Calculated properties

Formula; Symmetry; Case; Method; Remark; Result
monoclinic hafnium(IV) oxide; -; nitrogen incorporated on the oxygen sublattice adjacent to scandium incorporated on the hafnium sublattice (NO–ScHf), charge +1, spin 1/2, on the O site with 3 Hf at a mean 2.08 Å, about C1 symmetry, nucleus: O with 3 Hf at 2.05 to 2.11 Å, 2.72 Å from the atom with the most spin; r2SCAN on HSE06 geometries; in a test radical the isotropic part was over 25% off the all-electron value; "isotropic hyperfine parameter a for ¹⁷O -11.0 MHz; anisotropic ¹⁷O hyperfine coupling constant b (A∥ = a + 2b) -5.51 MHz"
monoclinic ZrO2; P21/c; Os on Zr's site, charge +2, spin 1, about C1 symmetry, nucleus: O with 1 Os at 2.02 Å and 3 Zr at 2.24 to 2.39 Å, 2.02 Å from the atom with the most spin; PBEsol on HSE06 geometries; -; "isotropic hyperfine parameter a for ¹⁷O -2.75 MHz; anisotropic ¹⁷O hyperfine coupling constant b (A∥ = a + 2b) -4.75 MHz; e²qQ/h for ¹⁷O -4.95 MHz; Voronoi atomic spin population ρ 0.104 electrons"